Relaxed structures from a DFT study of these cases:
- a Zn vacancy with added H near the interface of amorphous Al2O3 on ZnO(11-20)
- a Zn vacancy near the interface of amorphous Al2O3 on ZnO(11-20)

They can include metastable forms and reference structures, such as a clean host or a free molecule. Learned potentials proposed many of the starting structures, and made any amorphous part.

A periodic cell (Al50HO139Zn63, charge -1), relaxed in r2SCAN:
253
Lattice="11.2082 0 0 0 10.4233 0 0 0 24.4161" pbc="T T T"
Zn 7.512 2.728 0.257
O 3.928 7.186 0.508
O 9.682 1.754 0.592
Zn 3.819 5.189 0.612
O 7.557 10.081 0.571
Zn 9.548 10.223 0.588
O 7.535 4.649 0.679
O 3.778 2.107 0.838
Zn 1.863 2.648 0.791
O 1.861 4.644 0.75
O 9.464 7.304 0.842
Zn 1.979 7.941 0.767
Zn 7.629 7.96 0.811
O 1.98 9.844 0.779
Zn 3.725 0.1 0.923
Zn 9.293 5.275 0.948
O 6.731 2.112 2.165
Zn 6.635 5.238 2.248
Zn 4.824 7.836 2.245
Zn 1.022 0.001 2.338
Zn 6.729 0.153 2.29
Zn 10.346 2.546 2.256
O 4.73 4.675 2.268
O 6.68 7.233 2.346
O 4.877 9.823 2.301
O 10.376 9.793 2.331
O 1.037 1.989 2.379
Zn 4.889 2.712 2.382
O 10.405 4.543 2.362
O 1.12 7.207 2.423
Zn 10.475 7.841 2.435
Zn 1.03 5.257 2.466
Zn 7.616 2.641 3.845
Zn 3.901 0.005 3.932
O 3.91 1.988 3.914
O 9.474 1.981 3.917
O 7.585 4.614 3.897
Zn 3.874 5.25 3.944
O 3.909 7.222 3.88
O 2.029 9.824 3.946
O 7.608 9.812 3.874
Zn 9.472 0.003 3.958
Zn 2.035 2.592 3.971
O 2.026 4.57 3.985
Zn 9.457 5.188 3.998
O 9.483 7.167 3.99
Zn 7.619 7.83 3.967
Zn 2.049 7.857 4.021
O 6.72 1.961 5.482
Zn 4.855 2.59 5.539
Zn 10.446 2.575 5.531
O 4.828 4.568 5.517
Zn 6.693 5.202 5.543
Zn 4.838 7.818 5.533
O 4.835 9.781 5.502
O 10.444 9.766 5.535
Zn 6.697 10.398 5.543
O 1.105 1.956 5.573
O 10.443 4.551 5.567
Zn 1.097 5.189 5.618
O 1.109 7.164 5.602
O 6.701 7.178 5.582
Zn 10.446 7.79 5.596
Zn 1.099 10.402 5.58
O 3.924 1.935 7.129
Zn 7.678 2.543 7.107
O 7.663 4.52 7.108
O 3.91 7.124 7.131
O 7.688 9.741 7.096
O 9.544 1.923 7.152
Zn 2.059 2.546 7.199
O 2.044 4.521 7.198
Zn 9.527 5.139 7.22
Zn 3.906 5.155 7.167
O 9.525 7.114 7.193
Zn 2.053 7.773 7.237
Zn 7.669 7.779 7.2
O 2.042 9.744 7.159
Zn 3.92 10.365 7.194
Zn 9.532 10.367 7.193
O 4.977 9.707 8.606
O 6.806 1.892 8.748
Zn 4.935 2.443 8.718
O 4.891 4.542 8.731
Zn 6.75 5.119 8.745
Zn 4.953 7.797 8.653
O 1.145 1.906 8.813
Zn 10.476 2.487 8.79
O 10.455 4.465 8.815
Zn 1.121 5.086 8.848
O 1.124 7.059 8.82
O 6.776 7.089 8.838
Zn 10.477 7.741 8.799
O 10.438 9.704 8.784
Zn 1.134 10.335 8.809
Zn 6.757 10.318 8.782
O 7.703 4.457 10.311
O 7.768 9.644 10.326
O 9.613 1.794 10.425
O 4.003 2.411 10.393
Zn 7.756 2.478 10.351
Zn 3.928 4.494 10.414
O 9.589 7.037 10.414
O 3.952 7.726 10.422
H 3.974 8.713 10.445
O 1.751 9.633 10.429
Zn 2.083 2.374 10.461
O 1.993 4.513 10.484
Zn 9.578 5.047 10.488
Zn 1.925 7.745 10.465
Zn 7.716 7.686 10.455
Zn 9.649 10.212 10.531
O 6.839 1.814 12.019
Zn 10.622 2.341 12.008
Zn 6.84 5.056 11.983
O 5.013 9.709 12.031
Zn 6.84 10.191 11.976
Zn 4.932 2.358 12.078
O 10.53 4.318 12.09
O 4.958 4.513 12.1
Zn 10.472 7.603 12.079
O 1.293 1.776 12.152
Zn 1.168 5.059 12.215
O 6.776 7.031 12.232
Zn 4.957 7.783 12.213
O 10.478 9.572 12.25
Zn 1.201 10.211 12.156
O 1.212 7.105 12.267
O 8.025 4.114 13.145
O 9.249 6.494 13.22
O 8.024 9.26 13.227
O 2.655 9.399 13.243
O 9.315 1.526 13.43
O 3.733 1.59 13.392
Al 7.767 2.428 13.425
O 2.495 4.158 13.378
O 3.763 6.761 13.404
Al 4.168 10.294 13.495
Al 4.038 5.003 13.565
Al 7.874 7.545 13.59
Al 2.295 7.744 13.587
Al 2.182 2.394 13.71
Al 9.675 4.801 13.659
Al 9.567 9.933 13.914
O 0.594 2.854 14.385
O 0.207 5.508 14.379
O 11.08 0.244 14.631
O 5.394 9.987 14.661
O 6.782 1.989 14.813
Al 10.406 1.934 14.861
O 4.922 4.226 14.868
O 9.916 8.327 14.855
O 9.527 3.692 15.102
Al 11.124 7.049 15.145
O 1.346 8.093 15.1
Al 1.281 4.324 15.337
O 7.511 7.303 15.34
Al 6.761 0.258 15.401
O 8.533 10.387 15.532
O 2.723 5.546 15.732
Al 0.973 9.834 15.721
O 2.388 0.356 15.79
O 2.521 2.992 15.822
Al 6.163 3.216 15.949
Al 3.787 4.16 16.266
O 6.871 4.849 16.264
O 4.969 7.694 16.335
Al 8.959 7.788 16.29
Al 6.293 6.513 16.434
O 10.136 1.808 16.629
O 10.288 6.639 16.65
Al 9.957 3.561 16.808
Al 3.159 1.515 16.866
O 0.356 4.346 16.92
O 4.668 2.7 16.956
Al 3.426 6.749 16.982
O 6.359 0.079 17.109
Al 9.435 0.179 17.094
O 11.068 9.718 17.224
O 7.294 2.751 17.359
O 4.544 5.383 17.484
Al 5.022 9.149 17.594
O 1.712 6.819 17.749
O 8.684 8.784 17.694
O 3.954 0.099 17.877
Al 7.42 4.575 17.928
Al 0.168 5.911 17.996
O 7.189 6.568 18.017
Al 7.029 1.275 18.245
O 9.189 4.439 18.173
O 3.85 7.93 18.391
O 2.143 1.617 18.454
O 8.675 0.737 18.64
O 2.76 4.174 18.878
Al 7.561 8.08 18.879
Al 11.089 9.039 18.875
Al 4.493 4.485 19.035
Al 1.31 3.066 19.104
O 10.669 7.316 19.139
Al 2.825 0.155 19.197
O 6.253 4.168 19.244
Al 2.348 7.676 19.151
O 6.115 9.085 19.152
O 1.617 9.265 19.322
O 10.854 2.403 19.383
O 0.38 4.773 19.443
Al 9.958 3.962 19.768
O 6.279 1.481 19.931
Al 9.674 1.272 20.095
O 10.376 9.957 20.214
O 8.631 2.785 20.328
Al 5.709 10.257 20.436
Al 6.956 3.138 20.534
O 2.184 6.669 20.5
O 8.136 7.732 20.506
Al 2.3 4.827 20.663
Al 9.783 6.965 20.652
O 3.905 10.315 20.665
O 4.176 4.741 20.783
O 1.756 3.057 20.88
O 9.452 5.24 20.928
O 6.859 4.393 21.817
O 11.018 7.628 21.779
O 6.633 9.663 21.831
O 1.37 0.184 22.041
O 10.132 1.194 21.985
Al 10.87 9.951 21.97
Al 5.266 5.098 22.101
O 5.441 6.859 22.141
Al 7.089 7.798 22.115
Al 1.637 1.99 22.211
Al 1.592 7.107 22.151
Al 3.126 10.13 22.34
O 1.813 5.286 22.366
Al 8.622 4.955 22.527
O 2.916 8.291 22.542
O 3.29 1.597 22.723
O 8.459 6.805 22.799
O 8.765 3.308 23.12
Al 10.11 2.288 23.38
Al 4.565 7.942 23.404
O 10.158 9.233 23.444
O 0.665 2.8 23.501
O 4.609 4.191 23.5
O 6.114 1.594 23.614
O 10.286 5.331 23.604
Al 10.216 7.371 23.557
O 4.507 9.829 23.566
Al 6.35 10.182 23.595
Al 4.546 2.416 23.664
Al 0.83 5.089 23.774
O 6.375 8.265 23.807
O 0.865 6.998 23.922

A periodic cell (Al50HO139Zn63, net moment 1 μB), relaxed in r2SCAN:
253
Lattice="11.2082 0 0 0 10.4233 0 0 0 24.4161" pbc="T T T"
Zn 7.518 2.713 0.262
O 3.939 7.177 0.53
O 9.665 1.742 0.602
Zn 3.822 5.177 0.625
O 7.556 10.066 0.598
Zn 9.55 10.21 0.596
O 7.538 4.624 0.715
Zn 1.86 2.633 0.799
O 1.864 4.637 0.769
O 9.465 7.292 0.847
Zn 1.988 7.933 0.777
Zn 7.632 7.947 0.821
O 1.996 9.833 0.818
O 3.779 2.095 0.858
Zn 9.298 5.259 0.937
Zn 3.743 0.088 0.954
O 6.721 2.102 2.189
Zn 6.728 0.147 2.306
Zn 10.342 2.539 2.256
O 4.725 4.669 2.293
Zn 6.63 5.231 2.262
Zn 4.823 7.828 2.263
O 10.38 9.785 2.349
O 1.033 1.982 2.396
Zn 4.882 2.704 2.4
O 10.403 4.537 2.37
O 1.125 7.2 2.439
O 6.678 7.226 2.362
Zn 10.479 7.83 2.432
O 4.875 9.817 2.362
Zn 1.029 10.419 2.362
Zn 1.029 5.247 2.476
Zn 7.614 2.645 3.849
O 3.908 1.982 3.947
O 9.47 1.979 3.927
O 7.583 4.616 3.917
O 3.913 7.232 3.917
O 7.606 9.811 3.907
Zn 3.909 -0.001 3.988
Zn 9.474 0.004 3.963
Zn 2.032 2.59 3.977
O 2.025 4.57 4.004
Zn 9.456 5.186 3.995
Zn 3.868 5.255 3.956
O 9.486 7.167 3.999
Zn 7.623 7.827 3.97
Zn 2.047 7.858 4.03
O 2.032 9.825 3.989
Zn 6.706 0.002 5.548
O 6.713 1.978 5.498
Zn 10.433 2.58 5.536
O 4.82 4.59 5.545
Zn 6.69 5.211 5.549
O 1.094 1.962 5.585
Zn 4.85 2.612 5.558
O 10.434 4.557 5.58
Zn 1.086 5.193 5.621
O 1.103 7.171 5.62
O 6.704 7.189 5.594
Zn 4.844 7.819 5.559
Zn 10.439 7.792 5.599
O 4.838 9.794 5.61
O 10.423 9.772 5.571
Zn 1.078 10.411 5.599
Zn 7.664 2.569 7.118
O 7.655 4.544 7.128
O 3.923 1.948 7.157
O 9.521 1.921 7.157
Zn 2.052 2.575 7.192
O 2.043 4.549 7.209
Zn 3.898 5.196 7.179
Zn 9.522 5.159 7.223
O 9.517 7.14 7.212
O 3.918 7.183 7.18
Zn 2.038 7.778 7.243
Zn 7.655 7.777 7.212
O 2.032 9.755 7.192
O 7.636 9.753 7.152
Zn 3.869 10.413 7.204
Zn 9.51 10.37 7.217
O 6.762 1.9 8.741
Zn 4.907 2.575 8.748
O 1.125 1.909 8.792
Zn 10.462 2.509 8.78
O 10.455 4.485 8.816
O 4.876 4.576 8.752
Zn 6.74 5.157 8.754
O 6.741 7.14 8.849
Zn 4.852 7.668 8.834
Zn 10.484 7.742 8.817
O 4.867 9.717 8.826
O 10.446 9.717 8.82
Zn 1.11 10.361 8.829
Zn 6.796 10.363 8.816
Zn 1.113 5.117 8.859
O 1.131 7.094 8.85
H 4.501 9.986 9.695
O 7.689 4.47 10.307
O 9.561 1.797 10.385
O 4.014 2.189 10.361
Zn 2.147 2.495 10.369
Zn 7.708 2.492 10.356
Zn 3.924 4.993 10.436
O 3.944 7.006 10.414
O 9.578 7.05 10.415
O 1.887 9.593 10.372
O 7.727 9.653 10.352
O 2.012 4.519 10.473
Zn 9.563 5.058 10.489
Zn 2.125 7.705 10.452
Zn 7.709 7.689 10.476
Zn 9.594 10.226 10.55
O 4.957 9.655 11.809
Zn 10.583 2.345 11.947
O 1.249 1.759 12
O 6.825 1.798 12.025
Zn 4.918 2.459 12.016
Zn 6.83 5.056 11.995
Zn 4.88 7.72 12.011
O 10.545 4.314 12.068
O 4.948 4.51 12.1
Zn 10.494 7.594 12.074
Zn 1.225 10.185 12.089
Zn 6.796 10.173 12.052
Zn 1.171 5.096 12.208
O 6.755 7.037 12.21
O 10.532 9.58 12.198
O 1.238 7.134 12.253
O 8.042 4.1 13.118
O 9.249 6.481 13.19
O 8.099 9.233 13.159
O 2.662 9.408 13.214
O 3.697 1.574 13.3
O 2.511 4.145 13.327
Al 4.188 10.293 13.313
O 9.343 1.507 13.408
Al 7.786 2.416 13.413
O 3.787 6.77 13.4
Al 2.143 2.398 13.452
Al 9.69 4.796 13.636
Al 4.035 5.008 13.592
Al 7.873 7.533 13.552
Al 2.325 7.746 13.589
Al 9.615 9.923 13.886
O 0.681 2.804 14.363
O 0.236 5.489 14.353
O 5.544 10.008 14.359
O 11.131 0.236 14.613
Al 10.453 1.929 14.836
O 6.821 1.987 14.812
O 9.982 8.321 14.807
O 4.906 4.168 14.865
O 9.572 3.662 15.055
Al 11.169 7.027 15.141
O 1.391 8.087 15.109
Al 6.787 0.248 15.345
O 7.539 7.326 15.311
Al 1.298 4.283 15.356
O 8.553 10.339 15.503
O 2.756 5.535 15.676
Al 0.976 9.809 15.739
O 2.41 0.325 15.891
Al 6.167 3.205 15.937
O 2.462 3.023 16.05
O 6.859 4.857 16.244
Al 8.996 7.831 16.243
Al 3.796 4.141 16.292
O 4.983 7.705 16.323
Al 6.33 6.54 16.409
O 10.137 1.795 16.597
O 10.296 6.66 16.63
Al 9.937 3.55 16.787
Al 3.154 1.55 16.949
O 0.31 4.369 16.883
O 6.319 0.063 17.032
O 4.697 2.667 16.956
Al 3.43 6.733 16.962
Al 9.433 0.176 17.085
O 11.065 9.707 17.219
O 7.298 2.748 17.341
O 4.518 5.364 17.496
Al 5.018 9.125 17.618
O 1.716 6.787 17.729
O 8.685 8.782 17.673
O 3.953 0.083 17.908
Al 7.404 4.581 17.916
Al 0.154 5.898 17.98
O 7.178 6.568 18.009
Al 6.998 1.26 18.206
O 9.171 4.431 18.153
O 3.849 7.904 18.385
O 2.158 1.601 18.54
O 8.652 0.732 18.617
O 2.762 4.165 18.939
Al 7.576 8.073 18.869
Al 11.089 9.029 18.875
Al 1.306 3.062 19.148
Al 4.491 4.495 19.062
O 10.669 7.307 19.13
Al 2.342 7.637 19.142
O 6.134 9.097 19.137
Al 2.824 0.122 19.24
O 6.25 4.166 19.237
O 1.617 9.231 19.322
O 10.847 2.386 19.372
O 0.358 4.756 19.413
Al 9.948 3.95 19.747
O 6.27 1.472 19.907
Al 9.663 1.262 20.085
O 10.369 9.951 20.207
O 8.627 2.774 20.324
Al 5.72 10.252 20.441
Al 6.953 3.129 20.519
O 2.184 6.648 20.507
O 8.142 7.725 20.501
Al 9.791 6.954 20.647
Al 2.334 4.812 20.709
O 3.919 10.288 20.688
O 4.197 4.73 20.816
O 1.723 3.07 20.927
O 9.455 5.229 20.916
O 6.872 4.376 21.816
O 11.024 7.621 21.779
O 6.639 9.656 21.837
O 1.377 0.164 22.044
O 10.133 1.185 21.986
Al 10.868 9.942 21.968
Al 5.288 5.085 22.13
Al 7.098 7.788 22.117
Al 1.634 1.97 22.233
O 5.453 6.846 22.158
Al 1.601 7.106 22.157
O 1.846 5.292 22.402
Al 3.136 10.117 22.361
Al 8.633 4.941 22.509
O 2.928 8.28 22.56
O 3.294 1.583 22.737
O 8.466 6.79 22.797
O 8.776 3.308 23.135
Al 10.112 2.272 23.388
Al 4.577 7.929 23.419
O 10.155 9.226 23.446
O 0.668 2.76 23.534
O 4.629 4.177 23.527
O 6.122 1.58 23.634
O 10.299 5.326 23.605
Al 10.216 7.364 23.557
O 4.514 9.818 23.596
Al 6.358 10.17 23.607
Al 4.551 2.401 23.682
Al 0.841 5.105 23.796
O 6.389 8.257 23.813
O 0.865 7.005 23.934

A periodic cell (Al50HO139Zn63, net moment 1 μB), relaxed in r2SCAN:
253
Lattice="11.2082 0 0 0 10.4233 0 0 0 24.4161" pbc="T T T"
Zn 7.51 2.719 0.256
O 3.939 7.18 0.522
O 9.688 1.744 0.595
Zn 3.825 5.179 0.614
O 7.559 10.069 0.589
Zn 9.555 10.214 0.591
O 7.54 4.627 0.716
Zn 1.865 2.636 0.797
O 1.866 4.635 0.757
O 9.468 7.293 0.842
Zn 1.984 7.929 0.767
Zn 7.633 7.947 0.809
O 1.997 9.829 0.822
Zn 3.743 0.09 0.945
O 3.783 2.098 0.852
Zn 9.301 5.259 0.933
O 6.727 2.103 2.188
Zn 6.733 0.147 2.299
Zn 10.349 2.54 2.258
O 4.727 4.671 2.285
Zn 6.632 5.236 2.262
Zn 4.824 7.831 2.254
O 10.382 9.788 2.349
O 1.042 1.984 2.396
Zn 4.885 2.705 2.396
O 10.407 4.538 2.368
O 1.127 7.201 2.437
O 6.682 7.231 2.356
Zn 10.48 7.832 2.428
O 4.877 9.821 2.355
Zn 1.032 10.42 2.365
Zn 1.034 5.248 2.466
Zn 7.621 2.647 3.849
O 3.914 1.985 3.946
O 9.48 1.983 3.932
O 7.588 4.619 3.914
Zn 3.871 5.257 3.95
O 3.917 7.235 3.912
O 7.61 9.816 3.904
Zn 3.914 0.002 3.983
Zn 9.48 0.006 3.965
Zn 2.037 2.591 3.984
O 2.027 4.572 4
Zn 9.463 5.188 3.994
O 9.49 7.17 3.999
Zn 7.627 7.83 3.966
Zn 2.05 7.859 4.027
O 2.036 9.829 3.994
Zn 6.713 0.005 5.548
O 6.723 1.982 5.501
Zn 10.442 2.582 5.546
O 4.825 4.594 5.54
Zn 6.696 5.215 5.548
O 1.105 1.967 5.601
Zn 4.857 2.615 5.558
O 10.439 4.56 5.581
Zn 1.093 5.193 5.621
O 1.109 7.174 5.621
O 6.709 7.193 5.592
Zn 4.848 7.82 5.556
Zn 10.444 7.795 5.599
O 4.844 9.797 5.606
O 10.43 9.776 5.575
Zn 1.086 10.415 5.606
Zn 7.676 2.573 7.123
O 7.661 4.548 7.126
O 9.536 1.926 7.173
O 3.932 1.953 7.156
Zn 2.059 2.576 7.22
O 2.047 4.552 7.213
Zn 3.904 5.197 7.175
Zn 9.53 5.161 7.227
O 9.523 7.144 7.213
O 3.922 7.186 7.18
Zn 2.042 7.779 7.247
Zn 7.659 7.778 7.213
O 2.037 9.758 7.205
O 7.646 9.756 7.152
Zn 3.875 10.419 7.199
Zn 9.52 10.374 7.224
O 6.776 1.905 8.747
O 4.879 4.571 8.749
O 1.146 1.915 8.832
Zn 10.479 2.511 8.803
Zn 4.913 2.57 8.757
O 10.462 4.488 8.819
Zn 6.744 5.157 8.753
O 6.742 7.143 8.849
Zn 4.855 7.676 8.834
Zn 10.487 7.743 8.821
O 4.875 9.725 8.822
O 10.456 9.721 8.831
Zn 1.115 10.371 8.839
Zn 6.807 10.369 8.817
Zn 1.122 5.112 8.869
O 1.136 7.095 8.856
H 4.506 10.012 9.684
O 7.695 4.469 10.301
O 9.595 1.805 10.42
O 4.018 2.131 10.353
Zn 7.735 2.491 10.363
Zn 3.921 5.005 10.421
O 3.939 7.018 10.412
O 9.578 7.05 10.414
O 1.87 9.597 10.394
O 7.737 9.655 10.352
Zn 2.156 2.472 10.454
O 2.022 4.503 10.478
Zn 9.567 5.055 10.495
Zn 2.116 7.706 10.465
Zn 7.711 7.689 10.479
Zn 9.603 10.234 10.568
O 4.964 9.657 11.827
O 6.824 1.794 12.014
Zn 10.64 2.345 11.994
Zn 4.905 2.434 12.008
Zn 6.826 5.054 11.986
Zn 4.874 7.724 12.016
Zn 6.802 10.178 12.05
O 1.305 1.759 12.108
O 10.541 4.32 12.072
O 4.942 4.495 12.072
Zn 10.491 7.584 12.08
Zn 1.222 10.206 12.13
Zn 1.175 5.067 12.211
O 6.746 7.034 12.206
O 1.235 7.117 12.246
O 10.531 9.57 12.211
O 8.033 4.1 13.113
O 9.235 6.481 13.188
O 8.091 9.227 13.161
O 2.674 9.386 13.197
O 3.741 1.574 13.341
Al 4.187 10.287 13.339
O 9.325 1.51 13.408
Al 7.773 2.417 13.406
O 2.5 4.149 13.361
O 3.78 6.758 13.393
Al 9.678 4.797 13.642
Al 4.041 4.999 13.558
Al 7.859 7.529 13.559
Al 2.316 7.734 13.582
Al 2.191 2.383 13.67
Al 9.6 9.916 13.898
O 0.602 2.842 14.35
O 0.215 5.509 14.355
O 5.552 9.981 14.368
O 11.108 0.237 14.613
Al 10.415 1.927 14.84
O 6.799 1.99 14.803
O 9.95 8.313 14.831
O 4.922 4.208 14.851
O 9.536 3.682 15.077
Al 11.156 7.042 15.149
O 1.375 8.092 15.093
Al 6.788 0.253 15.344
Al 1.284 4.31 15.317
O 7.515 7.309 15.313
O 8.55 10.363 15.498
O 2.726 5.536 15.711
Al 0.986 9.826 15.723
O 2.417 0.333 15.795
O 2.517 2.977 15.813
Al 6.165 3.213 15.933
O 6.87 4.851 16.245
Al 3.787 4.149 16.252
O 4.968 7.713 16.317
Al 8.971 7.785 16.26
Al 6.296 6.521 16.415
O 10.134 1.797 16.605
O 10.296 6.636 16.638
Al 9.959 3.553 16.79
Al 3.163 1.515 16.874
O 4.668 2.687 16.94
O 0.354 4.342 16.893
O 6.321 0.064 17.029
Al 3.425 6.741 16.968
Al 9.437 0.167 17.079
O 11.077 9.714 17.215
O 7.284 2.741 17.342
O 4.543 5.377 17.465
Al 5.016 9.129 17.61
O 1.716 6.815 17.736
O 8.688 8.783 17.665
O 3.956 0.087 17.887
Al 7.418 4.572 17.909
Al 0.171 5.903 17.984
O 7.188 6.575 17.997
Al 7.004 1.252 18.205
O 9.185 4.428 18.153
O 3.863 7.903 18.396
O 2.147 1.614 18.455
O 8.657 0.727 18.615
O 2.764 4.172 18.881
Al 7.576 8.08 18.864
Al 11.097 9.036 18.869
Al 4.496 4.493 19.029
Al 1.31 3.063 19.105
O 10.674 7.313 19.128
Al 2.352 7.662 19.147
O 6.136 9.106 19.131
Al 2.825 0.153 19.207
O 6.254 4.172 19.227
O 1.625 9.255 19.317
O 10.852 2.391 19.367
O 0.374 4.761 19.421
Al 9.955 3.952 19.749
O 6.273 1.476 19.903
Al 9.666 1.264 20.078
O 10.375 9.954 20.205
O 8.631 2.777 20.319
Al 5.714 10.259 20.433
Al 6.954 3.131 20.509
O 2.182 6.658 20.498
O 8.14 7.728 20.496
Al 9.79 6.959 20.642
Al 2.317 4.818 20.671
O 3.91 10.309 20.671
O 4.186 4.734 20.782
O 1.753 3.054 20.882
O 9.456 5.232 20.911
O 6.864 4.379 21.805
O 11.021 7.618 21.777
O 6.631 9.659 21.83
O 1.373 0.177 22.044
O 10.132 1.191 21.981
Al 10.869 9.95 21.966
Al 5.274 5.087 22.102
O 5.447 6.849 22.147
Al 7.093 7.79 22.109
Al 1.639 1.985 22.214
Al 1.598 7.1 22.151
Al 3.132 10.124 22.347
O 1.83 5.28 22.372
Al 8.626 4.944 22.503
O 2.922 8.284 22.55
O 3.291 1.59 22.733
O 8.46 6.791 22.793
O 8.767 3.309 23.131
Al 10.111 2.282 23.379
Al 4.572 7.933 23.41
O 10.162 9.226 23.444
O 0.668 2.795 23.507
O 4.621 4.182 23.508
O 6.119 1.584 23.63
O 10.294 5.324 23.598
Al 10.221 7.361 23.551
O 4.51 9.822 23.584
Al 6.356 10.173 23.6
Al 4.55 2.407 23.674
Al 0.837 5.075 23.773
O 6.385 8.26 23.806
O 0.87 6.99 23.925
